the reaction CH3C(C)C(C)CH3* → CH3C(C)C(C)CH2* + H* on Ru(10-11) was studied in harmonic transition-state theory on r2SCAN+rVV10//rev-vdW-DF2 (remark: the same calculation in rev-vdW-DF2 missed its lab check on barriers), where its log10(k_f/s⁻¹) at 200 °C equals 4.7, its log10(k_f/s⁻¹) at 300 °C equals 6.0, its log10(k_f/s⁻¹) at 400 °C equals 7.0 and its log10 k_b (s⁻¹ per site, unit coverages) at 300 °C equals 5.5.
(CH3)2NNH2(ads) → CH3N(CH2)NH2(ads) + H(ads) on Mo(110) at a CH2CHCHCH2 precoverage of 1.8 nm⁻² (lateral cell area: 1.12 nm²) was studied in harmonic transition-state theory on RPBE//rev-vdW-DF2 (remark: may be too fast, as any rise to the separated fragments isn't counted), where its log10(k_f/s⁻¹) at 200 °C equals 9.0, its log10(k_f/s⁻¹) at 300 °C equals 9.6 and its log10(k_f/s⁻¹) at 400 °C equals 10.1.